Computed values

## LiYbS2 (R-3m)
DFT-r2SCAN results
electron effective mass m*: 0.44 m0

## K2LiRhF6 (Fm-3m)
DFT-HSE06 results
computed direct band gap: 4.496 eV
optical transition energy (median): 15.54 eV

## Al6MoNb (No. 123)
r²SCAN+SOC results
electronic density of states near the Fermi level (within about 0.2 eV): 0.419 states/eV per atom

## AlNi12P3 (No. 123), +1.6% biaxial strain parallel to (100)
PET-MAD-S 1.6 (machine-learned potential) results
average volume per atom: 10.5 A^3/atom